rhombohedral Mo$_7$Ti [R$\bar{3}$m] was studied in r2SCAN, where its a-axis lattice constant equals 8.897 Å and its c-axis lattice parameter equals 10.93 Å.
Within optB88-vdW, Ta5MoN6 [P-6] (remark: doubtful: it includes the strain energy of another functional's geometry) is found to have an enthalpy of formation of -1.17 eV atom⁻¹.